DFT results

At the HSE level, AsInNi2 [Pbcm] shows a theoretical energy band gap of 0.00 eV.